With DFT-r2SCAN, we obtain for a neutral Sr vacancy in SrMg3Ag2 (P6/mmm) (36-atom cell) an average DOS within approximately ±0.4 eV of the Fermi level of 0.475 states/eV per atom.
Calculations on a W$_{\mathrm{Mo}}$ center in MoRu$_2$Ni$_2$ (I4mm) (substitution level 1/5) with r2SCAN-L yield an average DOS within approximately ±0.4 eV of the Fermi level of 1.256 states/eV per atom.
With HISS, we obtain for a Cu$_{\mathrm{Mn}}$ center in V$_6$MnIn (Pm$\bar{3}$) (substitution level 1/4) an average DOS within approximately ±0.4 eV of the Fermi level of 0.611 states/eV per atom.
With DFT-HSE06, we obtain for a Ga$_{\mathrm{Zn}}$ center in Cu$_4$ZnAl (C2/m) (substitution level 1/6) (remark: doubtful) an average DOS within approximately ±0.4 eV of the Fermi level of 0.218 states/eV per atom.
Calculations on MgLaPdSi$_2$ (I$\bar{4}$m2) with AM05 yield an average DOS within approximately ±0.4 eV of the Fermi level of 0.269 states/eV per atom.
With SCAN+rVV10, we obtain for a Hf$_{\mathrm{Sc}}$ center in YScPt$_2$ (Fm$\bar{3}$m) (substitution level 1/8) an average DOS within approximately ±0.4 eV of the Fermi level of 0.523 states/eV per atom.
With DFT-HSE06, we obtain for WPd2Ag (P4/mmm) an average DOS within approximately ±0.4 eV of the Fermi level of 0.415 states/eV per atom.
Calculations on a neutral V$_{\mathrm{Ag}}$ center (site 2 of 2) in Au$_2$Ag$_3$ (C2/m) (cell size N$_{atoms}$ = 30) with DFT-PBEsol yield an average DOS within approximately ±0.4 eV of the Fermi level of 0.256 states/eV per atom.